Computed values

Compound & Space group & System & Method & Remark & Result \\
\hline
cubic LiNaS & F$\bar{4}$3m, cubic & - & DFT (PBEsol) & doubtful & directional harmonic mean hole mass ⟨1/m$_{h}$*⟩⁻¹ 0.868 mₑ \\
cubic PbFeCo$_{2}$ & Fm$\bar{3}$m, cubic & - & DFT (PBEsol) & - & θ$_{D}$ from elastic constants 241.6 K \\
monoclinic HgPb$_{3}$Te$_{4}$ & Pm, monoclinic & - & SevenNet-l3i5 (machine-learned potential) & doubtful: it relaxed to a cell whose proportions differ from the given one's by over 8%; without LO-TO splitting & ω$_{max}$(Γ) 140 cm⁻¹ \\
CsNaMg2As2 & P4mm & on the lattice of CsNaMg2P2 & hybrid DFT (HSE06) & - & theoretical bandgap 1.52 eV \\